Q: What does GGA-PBE give for a free-standing 2D crystal of TaS₂ (two layers, turned 180°, S over Ta)?
A: The density of states within about 0.2 eV of the Fermi level is 0.744 states/eV per atom.